MoH₂Cl₂ + H₂ → MoH₃Cl + HCl (gas-phase protonolysis)
functional: collision-limit rate theory on ωB97M-V//ωB97X-D3(BJ)
remark: this method missed its lab check on rates; no saddle was found, and the real rate may be far lower
log10 per-collision reaction probability (upper bound, 100 °C, high-pressure limit): -18.9
log10 per-collision reaction probability (upper bound, 200 °C, high-pressure limit): -14.8
log10 per-collision reaction probability (upper bound, 300 °C, high-pressure limit): -12.2
log10 per-collision reaction probability (upper bound, 400 °C, high-pressure limit): -10.4

gas-phase ligand exchange Zr(N(CH3)2)4 + Zn(C2H5)2 → Zr(N(CH3)2)3(C2H5) + Zn(N(CH3)2)(C2H5)
functional: collision-limit rate theory on ωB97M-V//ωB97X-D3(BJ)
remark: not checked against measurements; no saddle was found, and the real rate may be far lower
log10 per-collision reaction probability (upper bound, 100 °C, high-pressure limit): -9.2
log10 per-collision reaction probability (upper bound, 200 °C, high-pressure limit): -7.1
log10 per-collision reaction probability (upper bound, 300 °C, high-pressure limit): -5.7
log10 per-collision reaction probability (upper bound, 400 °C, high-pressure limit): -4.7

gas-phase abstraction pathway from Si(CH₃)₄ + Br to Si(CH₂)(CH₃)₃ + HBr
functional: collision-limit rate theory on ωB97M-V//ωB97X-D3(BJ)
remark: no saddle was found, and the real rate may be far lower
log10 per-collision reaction probability (upper bound, 100 °C, high-pressure limit): -6.4
log10 per-collision reaction probability (upper bound, 200 °C, high-pressure limit): -4.5
log10 per-collision reaction probability (upper bound, 300 °C, high-pressure limit): -3.2
log10 per-collision reaction probability (upper bound, 400 °C, high-pressure limit): -2.3